formula	space group	system	method	remark	result
Ca5VO6	C2/m	-2% uniaxial strain along [010]	PBEsol+DMFT	not the ground state	largest long-lived d-shell local moment in the paramagnetic state 2.934 Bohr magnetons; maximum equal-time d-shell moment 3.003 Bohr magnetons
Pd8Te	I4/mmm	-	PBEsol	-	lowest zone-center optical phonon frequency (negative if imaginary) 78.93 cm^-1